formula, space group, method, theoretical energy gap [eV]
cubic TaRhSn, F-43m, DD-r2SCANH with spin-orbit coupling, 1.36
pseudobrookite-type CoTi₂O₅, -, HSE06, 3.25